Task: estimate the CCSD(T)//ωB97X-D3(BJ) result for W(NH2)3F3 + NH3 → W(NH2)4F2 + HF (gas-phase protonolysis) (remark: the same calculation in ωB97M-V missed its lab check on transition metals' reaction enthalpies).
Answer: reaction enthalpy ΔHr (298 K) 80.9 kJ/mol

Q: What does r²SCAN-D4//ωB97X-D3(BJ) give for InF3 + CH3CH2OH → In(CH3CH2O)F2 + HF (gas-phase protonolysis)?
A: The reaction enthalpy ΔHr (298 K) is 16.0 kJ/mol.

Q: What does PBE0-D3(BJ)//ωB97X-D3(BJ) give for the gas-phase ligand-exchange reaction BBr2CH3 + Al(CH3)3 → BBr(CH3)2 + Al(CH3)2Br (remark: not checked against measurements)?
A: The reaction enthalpy ΔHr (298 K) is -108.2 kJ/mol.

Q: What does PW6B95-D3(BJ)//ωB97X-D3(BJ) give for Mo(NH2)Cl4 + NH3 → Mo(NH2)2Cl3 + HCl (gas-phase protonolysis) (remark: the same calculation in ωB97M-V missed its lab check on transition metals' reaction enthalpies)?
A: The reaction enthalpy ΔHr (298 K) is 21.2 kJ/mol.

Task: estimate the PW6B95-D3(BJ)//ωB97X-D3(BJ) result for the gas-phase ligand-exchange reaction TaBr5 + SiH(CH3)3 → TaHBr4 + SiBr(CH3)3 (remark: not checked against measurements).
Answer: reaction enthalpy ΔHr (298 K) 9.1 kJ/mol

Task: estimate the PW6B95-D3(BJ)//ωB97X-D3(BJ) result for the gas-phase ligand-exchange reaction PtCl2(CO)2 + SiF4 → PtClF(CO)2 + SiClF3 (remark: not checked against measurements).
Answer: reaction enthalpy ΔHr (298 K) 120.1 kJ/mol

Q: What does r²SCAN-D4//ωB97X-D3(BJ) give for the gas-phase protolysis Ru(dmpd)2 + N2H4 → Ru(NH2NH)(dmpd) + Hdmpd (Hdmpd: 2,4-dimethyl-1,3-pentadiene, dmpd: 2,4-dimethylpentadienyl) (remark: the same calculation in ωB97M-V missed its lab check on transition metals' reaction enthalpies)?
A: The reaction enthalpy ΔHr (298 K) is 108.1 kJ/mol.

Q: What does PW6B95-D3(BJ)//ωB97X-D3(BJ) give for BBr2OCH3 + CH3OH → BBr(OCH3)2 + HBr (gas-phase protonolysis)?
A: The reaction enthalpy ΔHr (298 K) is -65.7 kJ/mol.

Q: What does CCSD(T)//ωB97X-D3(BJ) give for the gas-phase ligand-exchange reaction In(CH3)3 + TiCl4 → In(CH3)2Cl + Ti(CH3)Cl3 (remark: not checked against measurements)?
A: The reaction enthalpy ΔHr (298 K) is -4.2 kJ/mol.

Q: What does r²SCAN-D4//ωB97X-D3(BJ) give for the gas-phase abstraction by CH3 from Ru(cymene)(chd), giving Ru(cyclo[C(CH(CH2)(CH3))CHCHC(CH3)CHCH])(chd) and CH4 (chd: 1,3-cyclohexadiene, cymene: p-cymene) (remark: the same calculation in ωB97M-V missed its lab check on transition metals' reaction enthalpies)?
A: The reaction enthalpy ΔHr (298 K) is -18.1 kJ/mol.

Q: What does ωB97M-V//ωB97X-D3(BJ) give for VOCl3 + H2O2 → VO(OOH)Cl2 + HCl (gas-phase protonolysis) (remark: this method missed its lab check on transition metals' reaction enthalpies)?
A: The reaction enthalpy ΔHr (298 K) is -9.2 kJ/mol, the Gibbs free energy change for the reaction at 100 °C and 1 bar is -5.3 kJ/mol, the Gibbs free energy change for the reaction at 200 °C and 1 bar is -4.4 kJ/mol, the Gibbs free energy change for the reaction at 300 °C and 1 bar is -3.6 kJ/mol and the Gibbs free energy change for the reaction at 400 °C and 1 bar is -3.0 kJ/mol.

Task: estimate the PBE0-D3(BJ)//ωB97X-D3(BJ) result for the abstraction IrCl3(g) + SiCl3(g) → IrCl2(g) + SiCl4(g) (remark: the same calculation in ωB97M-V missed its lab check on transition metals' reaction enthalpies; strong spin-orbit coupling is left out).
Answer: reaction enthalpy ΔHr (298 K) -200.6 kJ/mol

Q: What does ωB97M-V//ωB97X-D3(BJ) give for the gas-phase ligand exchange W(CH3)6 + GeH4 → WH(CH3)5 + GeH3CH3 (remark: not checked against measurements)?
A: The reaction enthalpy ΔHr (298 K) is -29.5 kJ/mol, the Gibbs free energy change for the reaction at 100 °C and 1 bar is -41.3 kJ/mol, the Gibbs free energy change for the reaction at 200 °C and 1 bar is -44.4 kJ/mol, the Gibbs free energy change for the reaction at 300 °C and 1 bar is -47.4 kJ/mol and the Gibbs free energy change for the reaction at 400 °C and 1 bar is -50.3 kJ/mol.

Task: estimate the ωB97M-V//ωB97X-D3(BJ) result for the gas-phase protolysis SiCl2F2 + HF → SiClF3 + HCl.
Answer: reaction enthalpy ΔHr (298 K) -55.0 kJ/mol, Gibbs free energy change for the reaction at 100 °C and 1 bar -54.2 kJ/mol, Gibbs free energy change for the reaction at 200 °C and 1 bar -53.9 kJ/mol, Gibbs free energy change for the reaction at 300 °C and 1 bar -53.6 kJ/mol and Gibbs free energy change for the reaction at 400 °C and 1 bar -53.2 kJ/mol

Q: What does r²SCAN-D4//ωB97X-D3(BJ) give for the gas-phase ligand-exchange reaction GeCl4 + GeH4 → GeHCl3 + GeH3Cl (remark: not checked against measurements)?
A: The reaction enthalpy ΔHr (298 K) is -4.6 kJ/mol.

Task: estimate the r²SCAN-D4//ωB97X-D3(BJ) result for the gas-phase silylation Pt(CH3)3Cp + SiH4 → Pt(SiH3)(CH3)2Cp + CH4 (remark: not checked against measurements).
Answer: reaction enthalpy ΔHr (298 K) -122.6 kJ/mol

Q: What does PW6B95-D3(BJ)//ωB97X-D3(BJ) give for the gas-phase protolysis GeCl4 + CH3SH → GeCl3SCH3 + HCl?
A: The reaction enthalpy ΔHr (298 K) is 6.0 kJ/mol.

Q: What does PW6B95-D3(BJ)//ωB97X-D3(BJ) give for Pt(CH3)Cl(CO)2 + HCl → PtCl2(CO)2 + CH4 (gas-phase protonolysis) (remark: the same calculation in ωB97M-V missed its lab check on transition metals' reaction enthalpies)?
A: The reaction enthalpy ΔHr (298 K) is -70.7 kJ/mol.

Q: What does PBE0-D3(BJ)//ωB97X-D3(BJ) give for the gas-phase protolysis WO(CH3O)Cl3 + CH3OH → WO(CH3O)2Cl2 + HCl (remark: the same calculation in ωB97M-V missed its lab check on transition metals' reaction enthalpies)?
A: The reaction enthalpy ΔHr (298 K) is -23.7 kJ/mol.

Task: estimate the PBE0-D3(BJ)//ωB97X-D3(BJ) result for the gas-phase reaction Al(CH3CH(CH3)O)(CH3)2 + Si(NH2)(OSiH3)3 → Al(CH3CH(CH3)O)(CH3)(NH2) + Si(CH3)(OSiH3)3 (second reactant: a molecular model of an amino group on oxide; surface modeled: silicon oxynitride) (remark: not checked against measurements).
Answer: reaction enthalpy ΔHr (298 K) -30.2 kJ/mol

Task: estimate the PW6B95-D3(BJ)//ωB97X-D3(BJ) result for the gas-phase ligand-exchange reaction SiH2(OCH3)2 + BH3 → SiH3OCH3 + BH2OCH3 (remark: not checked against measurements).
Answer: reaction enthalpy ΔHr (298 K) -48.0 kJ/mol

Q: What does r²SCAN-D4//ωB97X-D3(BJ) give for the gas-phase ligand-exchange reaction WBr5 + SiH(CH3)3 → WHBr4 + SiBr(CH3)3 (remark: not checked against measurements; strong spin-orbit coupling is left out)?
A: The reaction enthalpy ΔHr (298 K) is -30.7 kJ/mol.

Task: estimate the PW6B95-D3(BJ)//ωB97X-D3(BJ) result for Ru(NH2)2Cl2 + NH3 → Ru(NH2)3Cl + HCl (gas-phase protonolysis) (remark: the same calculation in ωB97M-V missed its lab check on transition metals' reaction enthalpies).
Answer: reaction enthalpy ΔHr (298 K) 48.3 kJ/mol

Q: What does PBE0-D3(BJ)//ωB97X-D3(BJ) give for SiHCl2NH2 + NH3 → SiCl2(NH2)2 + H2 (gas-phase protonolysis)?
A: The reaction enthalpy ΔHr (298 K) is -64.2 kJ/mol.

Task: estimate the r²SCAN-D4//PBE0-D3(BJ) result for the gas-phase reaction CH3CH2NCH2 → CH2NCH2 + CH3 (remark: not checked against measurements).
Answer: heat of reaction, ΔH, at 298 K 281.6 kJ/mol

Task: estimate the ωB97M-V//ωB97X-D3(BJ) result for BF(CH3)2 + HF → BF2CH3 + CH4 (gas-phase protonolysis).
Answer: reaction enthalpy ΔHr (298 K) -151.0 kJ/mol, Gibbs free energy change for the reaction at 100 °C and 1 bar -152.6 kJ/mol, Gibbs free energy change for the reaction at 200 °C and 1 bar -152.9 kJ/mol, Gibbs free energy change for the reaction at 300 °C and 1 bar -153.1 kJ/mol and Gibbs free energy change for the reaction at 400 °C and 1 bar -153.0 kJ/mol

Task: estimate the CCSD(T)//ωB97X-D3(BJ) result for the bimolecular oxidative-addition reaction between Ru(CO)3(g) and GeH4(g) producing RuH(GeH3)(CO)3(g) (remark: the same calculation in ωB97M-V missed its lab check on transition metals' reaction enthalpies).
Answer: reaction enthalpy ΔHr (298 K) -165.1 kJ/mol

Task: estimate the r²SCAN-D4//ωB97X-D3(BJ) result for the reaction of Ni(tmeda)Cl2 with NH2 in the gas phase to form Ni(CH3N(CH2)CH2CH2N(CH3)CH3)Cl2 + NH3 (tmeda: tetramethylethylenediamine) (remark: the same calculation in ωB97M-V missed its lab check on transition metals' reaction enthalpies; spin-contaminated).
Answer: reaction enthalpy ΔHr (298 K) -122.4 kJ/mol

Q: What does ωB97M-V//ωB97X-D3(BJ) give for the gas-phase ligand-exchange reaction Hf(CH3O)4 + SiH2Cl2 → Hf(CH3O)3Cl + SiH2ClOCH3 (remark: not checked against measurements)?
A: The reaction enthalpy ΔHr (298 K) is -52.5 kJ/mol, the Gibbs free energy change for the reaction at 100 °C and 1 bar is -56.9 kJ/mol, the Gibbs free energy change for the reaction at 200 °C and 1 bar is -58.8 kJ/mol, the Gibbs free energy change for the reaction at 300 °C and 1 bar is -60.7 kJ/mol and the Gibbs free energy change for the reaction at 400 °C and 1 bar is -62.8 kJ/mol.

Task: estimate the PBE0-D3(BJ)//ωB97X-D3(BJ) result for the gas-phase ligand-exchange reaction Ti(CH3)F3 + Al(CH3)3 → Ti(CH3)2F2 + Al(CH3)2F (remark: not checked against measurements).
Answer: reaction enthalpy ΔHr (298 K) 9.5 kJ/mol

Q: What does PW6B95-D3(BJ)//ωB97X-D3(BJ) give for the gas-phase ligand-exchange reaction NbF5 + BBr3 → NbBrF4 + BBr2F (remark: not checked against measurements)?
A: The reaction enthalpy ΔHr (298 K) is -43.6 kJ/mol.

Task: estimate the PW6B95-D3(BJ)//ωB97X-D3(BJ) result for the gas-phase protolysis Ta((CH3)3CN)(N(CH3)2)3 + H2O2 → Ta((CH3)3CN)(N(CH3)2)2(OOH) + HN(CH3)2 (remark: the same calculation in ωB97M-V missed its lab check on transition metals' reaction enthalpies).
Answer: reaction enthalpy ΔHr (298 K) -64.9 kJ/mol